At the MACE-MPA-0+D3(BJ) (machine-learned potential) level, orthorhombic perovskite YGaO3 shows a frequency of the lowest Γ-point optical mode (negative values denote imaginary frequencies) of 107.9 cm⁻¹.

At the MACE-MPA-0 (machine-learned potential) level, Y2Sc2CSn2 (I4/mmm, no. 139) shows a frequency of the lowest Γ-point optical mode (negative values denote imaginary frequencies) of 86.07 cm⁻¹.

According to PET-OMat-S (machine-learned potential), Mn3Co7 (P4/mmm) (remark: not the ground state) has a frequency of the lowest Γ-point optical mode (negative values denote imaginary frequencies) of 78.00 cm⁻¹.

At the DFT (PBEsol) level, Ca2AgCu2 (C2/c, no. 15) shows a frequency of the lowest Γ-point optical mode (negative values denote imaginary frequencies) of 78.44 cm⁻¹.

According to MACE-MPA-0 (machine-learned potential), Hf2MoSi2 (P4/mbm) has a frequency of the lowest Γ-point optical mode (negative values denote imaginary frequencies) of 47.24 cm⁻¹.

According to PET-OMAD-S (machine-learned potential), Ti3Ru2Cu (P4/mmm, no. 123) has a frequency of the lowest Γ-point optical mode (negative values denote imaginary frequencies) of 100.5 cm⁻¹.

According to PET-OMat-S (machine-learned potential), Ti2TaNb8 (C2/m, no. 12) has a frequency of the lowest Γ-point optical mode (negative values denote imaginary frequencies) of 82.82 cm⁻¹.

According to MACE-MPA-0+D3(BJ) (machine-learned potential), IrPS3Se (C2/m, no. 12) has a frequency of the lowest Γ-point optical mode (negative values denote imaginary frequencies) of 67.71 cm⁻¹.

According to DFT (PBEsol), GaAl4AsSb4 (R3m, no. 160) has a frequency of the lowest Γ-point optical mode (negative values denote imaginary frequencies) of 36.06 cm⁻¹.

At the MACE-MPA-0 (machine-learned potential) level, Mg4Sc5Al (P4/mmm, no. 123) shows a frequency of the lowest Γ-point optical mode (negative values denote imaginary frequencies) of 79.67 cm⁻¹.

According to PET-OMat-S (machine-learned potential), V4CrIr5 (P4/mmm, no. 123) has a frequency of the lowest Γ-point optical mode (negative values denote imaginary frequencies) of 50.56 cm⁻¹.

At the DFT (PBEsol) level, Ti3AgTe6 (R-3, no. 148) shows a frequency of the lowest Γ-point optical mode (negative values denote imaginary frequencies) of 59.78 cm⁻¹.

According to DFT (PBEsol), HfTaNiSi2 (C2/m, no. 12) has a frequency of the lowest Γ-point optical mode (negative values denote imaginary frequencies) of 91.91 cm⁻¹.

According to DFT (PBEsol), Ba3Mg4La (P4/mmm, no. 123) has a frequency of the lowest Γ-point optical mode (negative values denote imaginary frequencies) of 43.39 cm⁻¹.

At the PET-OMat-S (machine-learned potential) level, MgZn2S2Te (Imm2, no. 44) shows a frequency of the lowest Γ-point optical mode (negative values denote imaginary frequencies) of 56.50 cm⁻¹.

At the DFT (r2SCAN) level, Cr2WMoN4 (P-6m2, no. 187) shows a frequency of the lowest Γ-point optical mode (negative values denote imaginary frequencies) of 118.8 cm⁻¹.

According to PET-MAD-S 1.6 (machine-learned potential), K2AlF6 (P-3m1) has a frequency of the lowest Γ-point optical mode (negative values denote imaginary frequencies) of 74.25 cm⁻¹.

According to DFT (PBEsol), HfNb2Ge (Cmcm, no. 63) has a frequency of the lowest Γ-point optical mode (negative values denote imaginary frequencies) of 57.21 cm⁻¹.

According to DFT (PBEsol), LaY4Al5 (P4/mmm) has a frequency of the lowest Γ-point optical mode (negative values denote imaginary frequencies) of 64.57 cm⁻¹.

According to MACE-MPA-0 (machine-learned potential), Cu2ZrSTe2 (C2/m, no. 12) has a frequency of the lowest Γ-point optical mode (negative values denote imaginary frequencies) of 44.03 cm⁻¹.

According to PET-OMat-S (machine-learned potential), Ta3In (P4/mmm, no. 123) has a frequency of the lowest Γ-point optical mode (negative values denote imaginary frequencies) of 111.7 cm⁻¹.

According to DFT (PBEsol), FeCoGa (I4mm) has a frequency of the lowest Γ-point optical mode (negative values denote imaginary frequencies) of 213.8 cm⁻¹.

According to DFT (PBEsol), Pd4As (P-421c, no. 114) has a frequency of the lowest Γ-point optical mode (negative values denote imaginary frequencies) of 63.50 cm⁻¹.

At the PET-OMat-S (machine-learned potential) level, Co5Si (P4/mmm) shows a frequency of the lowest Γ-point optical mode (negative values denote imaginary frequencies) of 126.8 cm⁻¹.